{"compound": "ε-tantalum nitride", "space_group": "P-62m, hexagonal", "system": "under biaxial strain of +1.5% in the (10-10) plane, other dimensions fixed", "method": "DFT-PBEsol", "N(E) within ~0.2 eV of EF [states/eV per atom]": 0.102, "E_strained − E_unstrained [meV per atom]": 12.34, "average of the two in-plane principal stresses (tension taken as positive) [GPa]": 11.28}
{"compound": "YAl4BN6", "space_group": "P3m1, trigonal", "system": "P = 3 GPa", "method": "revPBE", "remark": "doubtful", "electron band mass [m₀]": 1.92}